First-principles data

When Ge2Sb2SeS4 in Cm, monoclinic is calculated with DFT-LDA, the atomic volume is 22.4 Å³/atom. When a freestanding sheet of TlF-I (number of layers: 2) is calculated with rev-vdW-DF2, the CBM depth below vacuum is 2.59 eV. We ran HSE06@PBE on a (10-10) slab of NaBaP in P-62m, hexagonal (13.6 Å thick) and found that its IP is 2.81 eV. We ran GGA-PBEsol on Mg2SnSiN4 in I-4, tetragonal and found that its computed widest DOS gap near the Fermi level E_F is 2.100 eV and its computed HOMO-LUMO gap is 2.100 eV. We ran LDA+U on Ti2TaVO8 in P1, triclinic (remark: doubtful: it includes the strain energy of another functional's geometry) and found that its mixing energy relative to TiVO4 and TiTaO4 in the Pc structure is -87.61 meV/atom. We ran GGA-PBEsol on CdSnAsP in Cc, monoclinic and found that its computed band gap E_g is 0.00 eV. We ran SevenNet-l3i5 (machine-learned potential) on neutral interstitial hydrogen (H_i) in InGaAl2O6 in R3, rhombohedral (40 atoms per supercell, pure elements as reference) and found that its defect formation energy is 1.62 eV. When a (100) slab of WP2 in C2/m, monoclinic (7.4 Å thick) is calculated with GGA-PBE, the ⟨d_NN⟩ is 2.434 Å, the film thickness t from the outermost nuclear positions is 5.802 Å and the shortest interatomic distance is 2.286 Å. We ran DFT-LDA on a (010) slab of Ta2WMo2 in Fmmm, orthorhombic (4.6 Å thick) (remark: doubtful: it includes the strain energy of another functional's geometry) and found that its γ_surf is 3.24 J/m2. When the neutral bromine vacancy (VBr) in SbOBr in P4/nmm, tetragonal (24-site supercell) is calculated with PBE+D3(BJ) (remark: doubtful: the moment doesn't fit the electron count, so bands are partly filled on this k-mesh), the computed widest DOS gap near the Fermi level E_F is 1.376 eV and the computed HOMO-LUMO gap is 0.000 eV. When KCuMnS2 in I-4m2 is calculated with MACE-MPA-0 (machine-learned potential), the ΔE_f is -0.73 eV per atom. We ran GGA-PBEsol on HfC in I4/mmm (under +1% of biaxial strain in the (001) plane) and found that its DOS within ~0.4 eV of E_F is 0.151 states/eV per atom.